Calculated properties

NaNbO3 [R-3], gap: HSE06, wavelength: 589, thickness: 500; r2SCAN with independent particles and HSE06's gap; spread in the absorption edge across light polarizations 0.01 eV; optical absorption coefficient α at 589 nm 0.00 per μm; maximum theoretical power conversion efficiency (PCE) of a solar absorber layer 500 nm thick 0.0 %; IPA optical dielectric constant 3.82; constringence 32.0
Ho2Te3 [#70]; r2SCAN+rVV10 with independent particles and HSE06's gap; spread in the absorption edge across light polarizations 0.32 eV; IPA optical dielectric constant 8.52; maximum theoretical power conversion efficiency (PCE) of a solar absorber layer 500 nm thick 10.9 %; optical absorption coefficient α at 589 nm 1.39 per μm
MgNb2O4 [#58], gap: G0W0, wavelength: 1550, thickness: 500; r2SCAN with independent particles and G0W0's gap; spread in the absorption edge across light polarizations 0.39 eV; optical absorption coefficient α at 1550 nm 0.00 per μm; maximum theoretical power conversion efficiency (PCE) of a solar absorber layer 500 nm thick 15.3 %; IPA optical dielectric constant 7.71
NbVO4 [#109]; r2SCAN+U with independent particles and r2SCAN+U's gap; spread in the absorption edge across light polarizations 0.18 eV; IPA optical dielectric constant 7.04; optical absorption coefficient α at 589 nm 5.70 per μm; maximum theoretical power conversion efficiency (PCE) of a solar absorber layer 50 nm thick 14.4 %
Ta2V4O9 [#165]; r2SCAN+U with independent particles and r2SCAN+U's gap; spread in the absorption edge across light polarizations 0.01 eV; IPA optical dielectric constant 7.90; optical absorption coefficient α at 589 nm 26.58 per μm; maximum theoretical power conversion efficiency (PCE) of a solar absorber layer 30 nm thick 21.0 %
Li3Sc4Ni4Zn3Sb7 [#44], gap: HSE06, wavelength: 193, thickness: 500; r2SCAN with independent particles and HSE06's gap; spread in the absorption edge across light polarizations 0.18 eV; optical absorption coefficient α at 193 nm 156.70 per μm; maximum theoretical power conversion efficiency (PCE) of a solar absorber layer 500 nm thick 1.5 %; IPA optical dielectric constant 16.97
MgP4Te [Pmn21]; r2SCAN+rVV10 with independent particles and HSE06's gap; spread in the absorption edge across light polarizations 1.32 eV; IPA optical dielectric constant 11.80; maximum theoretical power conversion efficiency (PCE) of a solar absorber layer 500 nm thick 7.1 %; optical absorption coefficient α at 589 nm 9.34 per μm
Ni2O3 [#148], gap: HSE06, wavelength: 589, thickness: 500; r2SCAN+U with independent particles and HSE06's gap; spread in the absorption edge across light polarizations 0.00 eV; optical absorption coefficient α at 589 nm 42.72 per μm; maximum theoretical power conversion efficiency (PCE) of a solar absorber layer 500 nm thick 24.4 %; IPA optical dielectric constant 11.80
TiTaV2O5N [#1]; r2SCAN+U with independent particles and r2SCAN+U's gap; spread in the absorption edge across light polarizations 0.08 eV; IPA optical dielectric constant 8.90; optical absorption coefficient α at 589 nm 16.69 per μm; maximum theoretical power conversion efficiency (PCE) of a solar absorber layer 30 nm thick 17.3 %
YMoO3 [#62], gap: HSE06, wavelength: 633, thickness: 200; r2SCAN+U with independent particles and HSE06's gap; spread in the absorption edge across light polarizations 0.07 eV; optical absorption coefficient α at 633 nm 0.00 per μm; maximum theoretical power conversion efficiency (PCE) of a solar absorber layer 200 nm thick 2.8 %; IPA optical dielectric constant 5.12; constringence 16.4
LaTiO2N [#24], gap: HSE06, wavelength: 589, thickness: 500; r2SCAN with independent particles and HSE06's gap; spread in the absorption edge across light polarizations 0.62 eV; optical absorption coefficient α at 589 nm 0.00 per μm; maximum theoretical power conversion efficiency (PCE) of a solar absorber layer 500 nm thick 15.9 %; IPA optical dielectric constant 7.06
Sn4W7S14Cl8 [#143]; r2SCAN+rVV10 with independent particles and HSE06's gap; spread in the absorption edge across light polarizations 0.03 eV; IPA optical dielectric constant 7.33; maximum theoretical power conversion efficiency (PCE) of a solar absorber layer 500 nm thick 15.8 %; optical absorption coefficient α at 589 nm 0.00 per μm
Y2Zr3Pt6Sb6 [#8]; r2SCAN with independent particles and HSE06's gap; spread in the absorption edge across light polarizations 0.10 eV; IPA optical dielectric constant 15.26; maximum theoretical power conversion efficiency (PCE) of a solar absorber layer 30 nm thick 13.1 %; optical absorption coefficient α at 589 nm 22.36 per μm
ZrI3 [#59]; r2SCAN+rVV10 with independent particles and HSE06's gap; spread in the absorption edge across light polarizations 0.31 eV; IPA optical dielectric constant 7.31; maximum theoretical power conversion efficiency (PCE) of a solar absorber layer 30 nm thick 8.6 %; optical absorption coefficient α at 589 nm 14.32 per μm
ordered In0.5Al0.5Te [#160]; r2SCAN+rVV10 with independent particles and HSE06's gap; spread in the absorption edge across light polarizations 0.71 eV; IPA optical dielectric constant 8.22; maximum theoretical power conversion efficiency (PCE) of a solar absorber layer 500 nm thick 13.7 %; optical absorption coefficient α at 589 nm 0.83 per μm
FeMoO3 [R32]; r2SCAN+U with independent particles and r2SCAN+U's gap; spread in the absorption edge across light polarizations 0.01 eV; IPA optical dielectric constant 6.70; optical absorption coefficient α at 589 nm 9.91 per μm; maximum theoretical power conversion efficiency (PCE) of a solar absorber layer 30 nm thick 11.9 %
W15Te6Se10S14 [#143]; r2SCAN with independent particles and HSE06's gap; spread in the absorption edge across light polarizations 0.49 eV; IPA optical dielectric constant 13.16; maximum theoretical power conversion efficiency (PCE) of a solar absorber layer 500 nm thick 32.7 %; optical absorption coefficient α at 589 nm 10.28 per μm
RbTe2O6 [#166], gap: HSE06, wavelength: 589, thickness: 500; r2SCAN with independent particles and HSE06's gap; spread in the absorption edge across light polarizations 0.52 eV; optical absorption coefficient α at 589 nm 9.83 per μm; maximum theoretical power conversion efficiency (PCE) of a solar absorber layer 500 nm thick 28.1 %; IPA optical dielectric constant 4.99
ordered In0.5Ga0.5Se0.5S0.5 [#186]; r2SCAN with independent particles and HSE06's gap; spread in the absorption edge across light polarizations 1.36 eV; IPA optical dielectric constant 7.01; maximum theoretical power conversion efficiency (PCE) of a solar absorber layer 500 nm thick 21.9 %; optical absorption coefficient α at 589 nm 1.54 per μm
GaGeSe [#166]; r2SCAN+D4 with independent particles and HSE06's gap; spread in the absorption edge across light polarizations 1.36 eV; maximum theoretical power conversion efficiency (PCE) of a solar absorber layer 500 nm thick 25.1 %; IPA optical dielectric constant 9.00; optical absorption coefficient α at 589 nm 2.26 per μm
inverse spinel NiMn2O4 [#91], gap: HSE06, wavelength: 589, thickness: 500; r2SCAN+U with independent particles and HSE06's gap; spread in the absorption edge across light polarizations 0.00 eV; optical absorption coefficient α at 589 nm 0.00 per μm; maximum theoretical power conversion efficiency (PCE) of a solar absorber layer 500 nm thick 14.6 %; IPA optical dielectric constant 6.15
ordered Ga0.25Al1.75Te3 [#6]; r2SCAN+rVV10 with independent particles and HSE06's gap; spread in the absorption edge across light polarizations 1.02 eV; IPA optical dielectric constant 7.44; maximum theoretical power conversion efficiency (PCE) of a solar absorber layer 500 nm thick 16.3 %; optical absorption coefficient α at 589 nm 0.75 per μm
MgBeTi2V2O8 [#20], gap: HSE06, wavelength: 589, thickness: 30; r2SCAN+U with independent particles and HSE06's gap; spread in the absorption edge across light polarizations 0.02 eV; optical absorption coefficient α at 589 nm 0.00 per μm; maximum theoretical power conversion efficiency (PCE) of a solar absorber layer 30 nm thick 11.2 %; IPA optical dielectric constant 6.04
Cs6Cd6Te11 [#26], gap: HSE06, wavelength: 589, thickness: 500; r2SCAN+rVV10 with independent particles and HSE06's gap; spread in the absorption edge across light polarizations 1.04 eV; optical absorption coefficient α at 589 nm 4.06 per μm; maximum theoretical power conversion efficiency (PCE) of a solar absorber layer 500 nm thick 19.3 %; IPA optical dielectric constant 5.94
K2Ti2O5 [C2/m], gap: HSE06, wavelength: 589, thickness: 500; r2SCAN with independent particles and HSE06's gap; spread in the absorption edge across light polarizations 0.59 eV; optical absorption coefficient α at 589 nm 0.00 per μm; maximum theoretical power conversion efficiency (PCE) of a solar absorber layer 500 nm thick 0.0 %; IPA optical dielectric constant 3.34; constringence 32.5
Ba16GeO17 [P1]; r2SCAN+rVV10 with independent particles and HSE06's gap; spread in the absorption edge across light polarizations 0.28 eV; IPA optical dielectric constant 3.92; maximum theoretical power conversion efficiency (PCE) of a solar absorber layer 500 nm thick 3.6 %; optical absorption coefficient α at 589 nm 0.00 per μm
HgGe2Si2O7 [P-1], gap: HSE06, wavelength: 589, thickness: 500; r2SCAN with independent particles and HSE06's gap; spread in the absorption edge across light polarizations 0.74 eV; optical absorption coefficient α at 589 nm 0.00 per μm; maximum theoretical power conversion efficiency (PCE) of a solar absorber layer 500 nm thick 0.0 %; IPA optical dielectric constant 3.06; constringence 22.1
Ni3SiO6 [#146], gap: HSE06, wavelength: 589, thickness: 500; r2SCAN+U with independent particles and HSE06's gap; spread in the absorption edge across light polarizations 0.00 eV; optical absorption coefficient α at 589 nm 0.00 per μm; maximum theoretical power conversion efficiency (PCE) of a solar absorber layer 500 nm thick 14.9 %; IPA optical dielectric constant 6.90
Ge2SeS [P21/m]; r2SCAN+D4 with independent particles and HSE06's gap; spread in the absorption edge across light polarizations 0.70 eV; maximum theoretical power conversion efficiency (PCE) of a solar absorber layer 500 nm thick 23.6 %; IPA optical dielectric constant 11.10; optical absorption coefficient α at 589 nm 2.60 per μm
orthorhombic Ga2Se3; r2SCAN with independent particles and HSE06's gap; spread in the absorption edge across light polarizations 0.88 eV; IPA optical dielectric constant 7.03; maximum theoretical power conversion efficiency (PCE) of a solar absorber layer 500 nm thick 18.0 %; optical absorption coefficient α at 589 nm 0.97 per μm; vs measured: Ga2Se3 (phase not stated): electronic permittivity = 8.9
CaNb2O4 [Pbcm]; r2SCAN+rVV10 with independent particles and HSE06's gap; spread in the absorption edge across light polarizations 0.36 eV; IPA optical dielectric constant 7.50; maximum theoretical power conversion efficiency (PCE) of a solar absorber layer 500 nm thick 13.1 %; optical absorption coefficient α at 589 nm 0.00 per μm
ordered PbHf0.5Ti0.5O3 [#14], gap: HSE06, wavelength: 532, thickness: 500; r2SCAN with independent particles and HSE06's gap; spread in the absorption edge across light polarizations 0.11 eV; optical absorption coefficient α at 532 nm 0.00 per μm; maximum theoretical power conversion efficiency (PCE) of a solar absorber layer 500 nm thick 0.1 %; IPA optical dielectric constant 5.81; constringence 20.5